Pd3Zr2 (space group Cmcm) by r²SCAN -> electrons per atom (filled shells, Zr 4d) 2.9, band centre from the Fermi level (filled shells, Zr 4d) -2.62 eV, electrons per atom (filled shells, Pd 4d) 9.2, band centre from the Fermi level (filled shells, Pd 4d) -3.61 eV
MgF2 (space group Pa-3) by r²SCAN -> electrons per atom (filled shells, F 2p) 5.8, band centre from the valence band top (filled shells, F 2p) -1.64 eV